| Formula | Space group | System | Method | Remark | on-site IFC along the stiffest principal axis (rest of the lattice fixed) [eV/Å²] | Middle eigenvalue of the on-site force-constant matrix with all other atoms held fixed [eV/Å²] | Lowest eigenvalue of the single-atom Hessian (all other atoms frozen) [eV/Å²] |
|---|---|---|---|---|---|---|---|
| alpha-aluminium oxide | R-3c, no. 167 | silicon-vacancy pair (Si_{Al}–Va_{Al}), charge +1, C3 symmetry, atom: the defect's Si, with 6 O as neighbours | r²SCAN | the ground state's spin is unsure | 26.1 | 24.9 | 21.8 |